CsTaI6 (C2/c) by HSE06 => calculated band-gap energy 1.65 eV
olivine-type lithium zinc bromide by DD-r2SCANH with spin-orbit coupling => calculated band-gap energy 6.68 eV
CuAu$_3$Ga$_2$Al$_2$Te$_8$ (P$\bar{4}$, tetragonal) by HSE06 => calculated band-gap energy 0.98 eV
As$_2$SeS$_2$ (P2$_1$/c, monoclinic) by DD-r2SCANH with spin-orbit coupling => calculated band-gap energy 2.65 eV [observed: As2SeS2 (amorphous): optical gap = 1.79 eV (298 K, glass; edge at 15% transmission, 0.178 cm thick (absorption about 8 cm-1), optical transmission)]
Ba$_2$LaAgTi$_4$O$_{12}$ (I4/mmm, tetragonal) by HSE06 => calculated band-gap energy 3.14 eV
CsInGe$_2$Br$_6$ (R3, rhombohedral) by TASK => calculated band-gap energy 1.75 eV
potassium dithioferrate (C2/c, monoclinic) by HSE06 => calculated band-gap energy 2.24 eV
CaNiCo2O6 (P-31m) by r2SCAN+rVV10 => calculated band-gap energy 1.08 eV
WCrSi$_4$ (P6$_4$22, hexagonal) by HSE06 => calculated band-gap energy 1.15 eV
CaBi$_2$ (Cmmm, orthorhombic) by r2SCAN+rVV10 => calculated band-gap energy 0.00 eV [observed: CaBi2 (Cmcm): band gap = 0 eV (a metal, no gap)]
BaPbLa$_2$Ga$_2$O$_8$ (P2$_1$, monoclinic) by HSE06 => calculated band-gap energy 4.72 eV
LiWSbO$_6$ (Pbcn, orthorhombic) by HSE06 => calculated band-gap energy 3.20 eV
CdSiP2 (I-42d) by HSE06 => calculated band-gap energy 2.01 eV [observed: band gap = 2.2 eV]
Cs$_2$NaLiHfO$_4$ (P$\bar{1}$, triclinic) by HSE06 => calculated band-gap energy 4.53 eV
ZnBe$_3$Se$_4$ (I$\bar{4}$2m, tetragonal) by DD-r2SCANH with spin-orbit coupling => calculated band-gap energy 3.91 eV
Ta$_5$Sn$_2$Ge (I4/mcm, tetragonal) by r2SCAN => calculated band-gap energy 0.00 eV
MgAl$_2$SiN$_4$ (Pmn2$_1$, orthorhombic) by HSE06 => calculated band-gap energy 5.68 eV
NaSrVSiO$_6$ (F$\bar{4}$3m, cubic) by G0W0 with spin-orbit coupling => calculated band-gap energy 2.13 eV
Sr$_5$CaO$_6$ (C2/m, monoclinic) by r2SCAN => calculated band-gap energy 3.83 eV
SrCd$_2$Sb$_2$ (P$\bar{3}$m1, trigonal) by r2SCAN+rVV10 => calculated band-gap energy 0.37 eV
Li$_8$InGa$_7$Te$_{16}$ (P1, triclinic) by r2SCAN+rVV10 => calculated band-gap energy 1.95 eV
BaTaN$_2$ (P4/nmm, tetragonal) by r2SCAN => calculated band-gap energy 0.00 eV
double perovskite Ca$_2$MgIrO$_6$ by HSE06 => calculated band-gap energy 1.64 eV
LaAlN$_2$ (Pna2$_1$, orthorhombic) by HSE06 => calculated band-gap energy 2.89 eV
ZnB2Se4 (I-4) by r2SCAN => calculated band-gap energy 2.69 eV
Tm$_4$B$_6$O$_{15}$ (C2/c, monoclinic) by HSE06 (remark: 4f levels left out) => calculated band-gap energy 7.51 eV
GaAlN$_2$ (P3m1, trigonal) by HSE06 => calculated band-gap energy 4.24 eV
NaScTi$_2$O$_6$ (C2/c, monoclinic) by HSE06 => calculated band-gap energy 5.58 eV
antifluorite lithium telluride (Fm$\bar{3}$m, cubic) by r2SCAN => calculated band-gap energy 2.94 eV
CdInSeI (R3m, rhombohedral) by HSE06 => calculated band-gap energy 1.56 eV
silica (Pna2$_1$, orthorhombic) by r2SCAN => calculated band-gap energy 6.47 eV [observed: SiO2 (phase not stated): band gap = 9.0 eV (indirect)]
TlLaW$_2$O$_8$ (I$\bar{4}$, tetragonal) by r2SCAN+rVV10 => calculated band-gap energy 2.79 eV